## Se3Cl2 in P21/c, no. 14, +2.4% uniaxial deformation along [100], cell otherwise fixed
HSE06@PBE results
computed band gap: 2.4 eV

## scandium aluminum nitride (Sc3AlN4) in C2/m, no. 12, under +2.25% shear between [100] and [010]
r2SCANh results
computed band gap: 1.3 eV

## TaW6 in I4/mmm, -1.5% biaxial strain in the (001) plane
GGA-PBE results
computed band gap: 0.0 eV

## magnesium titanate (MgTiO3) in I4/mcm, no. 140, P = 4 GPa
GGA-PBE results
computed band gap: 2.2 eV
measured: MgTiO3 (R-3) at ambient pressure: band gap 3.7 eV (298 K)